Calculated properties

formula & symmetry & functional & result & measured \\
\hline
intermetallic La$_6$FeSn$_2$ & P-62m, hexagonal & r2SCAN & crystallographic density D$_x$ 6.54 g/cm³; energy relative to competing phases 27 meV/atom; cohesive energy E$_c$ 4.33 eV/atom; density of states at the Fermi level 0.63 per eV per atom & - \\
platinum selenide (Pt$_3$Se$_4$) & R-3m, rhombohedral & r2SCAN & crystallographic density D$_x$ 10.30 g/cm³; energy relative to competing phases 28 meV/atom; cohesive energy E$_c$ 4.27 eV/atom; density of states at the Fermi level 0.32 per eV per atom & - \\
intermetallic Li$_4$MgAu & P3m1, trigonal & r2SCAN & crystallographic density D$_x$ 3.98 g/cm³; energy relative to competing phases 30 meV/atom; cohesive energy E$_c$ 2.17 eV/atom; density of states at the Fermi level 0.41 per eV per atom & - \\
SmMnSbO & P4/nmm, tetragonal & r2SCAN & crystallographic density D$_x$ 6.99 g/cm³; energy relative to competing phases -63 meV/atom & - \\
TaCo3Ga2 & P-3m1 & r²SCAN+rVV10 & crystallographic density D$_x$ 11.10 g/cm³; energy relative to competing phases 34 meV/atom; cohesive energy E$_c$ 5.19 eV/atom; density of states at the Fermi level 0.21 per eV per atom & - \\
In2BiTe & R-3m & r2SCAN & crystallographic density D$_x$ 7.74 g/cm³; energy relative to competing phases 93 meV/atom; density of states at the Fermi level 0.36 per eV per atom & - \\
intermetallic Ca$_3$Mg$_4$Sn$_4$ & Immm, orthorhombic & r²SCAN+rVV10 & crystallographic density D$_x$ 3.99 g/cm³; energy relative to competing phases 11 meV/atom; cohesive energy E$_c$ 3.10 eV/atom; density of states at the Fermi level 0.14 per eV per atom & - \\
scandium nickel silicide (ScNi$_3$Si$_2$) & Pmmn, orthorhombic & r2SCAN & crystallographic density D$_x$ 5.89 g/cm³; energy relative to competing phases 19 meV/atom; cohesive energy E$_c$ 5.30 eV/atom; density of states at the Fermi level 0.60 per eV per atom & - \\
NiSbO$_4$ & I4$_1$md, tetragonal & r2SCAN & crystallographic density D$_x$ 6.44 g/cm³; energy relative to competing phases 30 meV/atom; cohesive energy E$_c$ 4.43 eV/atom; density of states at the Fermi level 0.07 per eV per atom & - \\
barium magnesium cobalt nitride (BaMgCoN$_2$) & C2/m, monoclinic & r2SCAN & crystallographic density D$_x$ 4.73 g/cm³; energy relative to competing phases 165 meV/atom; cohesive energy E$_c$ 4.11 eV/atom & - \\
potassium copper vanadium sulfide (K$_2$CuVS$_4$) & Fddd, orthorhombic & r2SCAN & crystallographic density D$_x$ 2.70 g/cm³; energy relative to competing phases -12 meV/atom; cohesive energy E$_c$ 3.95 eV/atom & - \\
copper manganese bromide (CuMn$_3$Br$_8$) & C2/m, monoclinic & r²SCAN+rVV10 & crystallographic density D$_x$ 4.65 g/cm³; energy relative to competing phases 21 meV/atom; cohesive energy E$_c$ 3.18 eV/atom & - \\
intermetallic Nb$_9$Mo$_7$ & Pm-3m, cubic & r2SCAN & crystallographic density D$_x$ 9.30 g/cm³; energy relative to competing phases 11 meV/atom; cohesive energy E$_c$ 6.17 eV/atom; density of states at the Fermi level 0.61 per eV per atom & - \\
MnSb$_2$ (manganese diantimonide) & I4/mcm, tetragonal & r2SCAN & crystallographic density D$_x$ 7.38 g/cm³; energy relative to competing phases 158 meV/atom; cohesive energy E$_c$ 2.76 eV/atom; density of states at the Fermi level 0.42 per eV per atom & - \\
CaV2O6 & C2/m & r2SCAN & crystallographic density D$_x$ 3.10 g/cm³; energy relative to competing phases -11 meV/atom; cohesive energy E$_c$ 5.98 eV/atom & - \\
thallium actinium oxide (TlAc$_3$O$_6$) & Cmc2$_1$, orthorhombic & r2SCAN & crystallographic density D$_x$ 8.87 g/cm³; energy relative to competing phases -22 meV/atom; cohesive energy E$_c$ 5.90 eV/atom & - \\
AsSe$_2$ & C2, monoclinic & r2SCAN & crystallographic density D$_x$ 4.45 g/cm³; energy relative to competing phases 13 meV/atom; cohesive energy E$_c$ 2.74 eV/atom & - \\
Ca$_3$Mg$_5$Si$_8$O$_{24}$ & P1, triclinic & HSE06 & crystallographic density D$_x$ 3.21 g/cm³; energy relative to competing phases 9 meV/atom & - \\
potassium copper arsenide (KCu$_8$As$_4$) & I4/m, tetragonal & r2SCAN & crystallographic density D$_x$ 6.58 g/cm³; energy relative to competing phases -20 meV/atom; cohesive energy E$_c$ 3.49 eV/atom; density of states at the Fermi level 0.33 per eV per atom & - \\
cubic barium tin oxide & - & r2SCAN & crystallographic density D$_x$ 7.16 g/cm³; energy relative to competing phases -36 meV/atom; cohesive energy E$_c$ 5.23 eV/atom & density = 7.24 g/cm³ \\
LiSiBO$_4$ & I-4, tetragonal & r²SCAN+rVV10 & crystallographic density D$_x$ 2.80 g/cm³; energy relative to competing phases -11 meV/atom; cohesive energy E$_c$ 6.26 eV/atom & - \\
gallium aluminum telluride (GaAlTe$_3$) & Cc, monoclinic & r2SCAN & crystallographic density D$_x$ 4.93 g/cm³; energy relative to competing phases 7 meV/atom; cohesive energy E$_c$ 3.12 eV/atom & - \\
Hf$_2$CN & R-3m, rhombohedral & optB86b-vdW & crystallographic density D$_x$ 13.22 g/cm³; energy relative to competing phases 9 meV/atom; density of states at the Fermi level 0.23 per eV per atom & - \\
Al8BiP7 & F-43m & r2SCAN & crystallographic density D$_x$ 3.06 g/cm³; energy relative to competing phases 63 meV/atom; cohesive energy E$_c$ 4.01 eV/atom & - \\
zinc molybdenum oxide (ZnMo$_8$O$_{10}$) & I4$_1$md, tetragonal & r2SCAN & crystallographic density D$_x$ 7.64 g/cm³; energy relative to competing phases -13 meV/atom; cohesive energy E$_c$ 5.64 eV/atom; density of states at the Fermi level 0.10 per eV per atom & - \\
Sb$_3$AsTe$_6$ & R3m, rhombohedral & r²SCAN+D4 & crystallographic density D$_x$ 6.28 g/cm³; energy relative to competing phases 8 meV/atom & - \\
MnCo7 & I4/mmm & r2SCAN & crystallographic density D$_x$ 8.62 g/cm³; energy relative to competing phases 3 meV/atom; cohesive energy E$_c$ 4.60 eV/atom; density of states at the Fermi level 0.73 per eV per atom & - \\
defect chalcopyrite CdIn2Te4 & I-4 & r²SCAN+rVV10 & crystallographic density D$_x$ 5.73 g/cm³; energy relative to competing phases -18 meV/atom; cohesive energy E$_c$ 2.85 eV/atom & density = 5.9 g/cm³ (defect chalcopyrite) \\
FeGa2O4 & Imma & r2SCAN & crystallographic density D$_x$ 5.92 g/cm³; energy relative to competing phases 57 meV/atom; cohesive energy E$_c$ 4.94 eV/atom & - \\
AlB2-type manganese diboride & - & r2SCAN & crystallographic density D$_x$ 5.38 g/cm³; energy relative to competing phases 3 meV/atom; cohesive energy E$_c$ 5.54 eV/atom; density of states at the Fermi level 0.08 per eV per atom & density = 5.3 g/cm³ (hexagonal, 298 K) \\
neodymium scandium silicide (NdScSi) & I4/mmm, tetragonal & r²SCAN+rVV10 & crystallographic density D$_x$ 4.96 g/cm³; energy relative to competing phases -28 meV/atom; density of states at the Fermi level 0.51 per eV per atom & - \\
gamma-gallium & - & r2SCAN & crystallographic density D$_x$ 6.35 g/cm³; energy relative to competing phases 82 meV/atom; cohesive energy E$_c$ 2.75 eV/atom; density of states at the Fermi level 0.30 per eV per atom & Ga (Cmce): cohesive energy = 2.87 eV per atom (heat of atomization); Ga (orthorhombic, Cmce): density = 5.907 g/cm³ (293 K) \\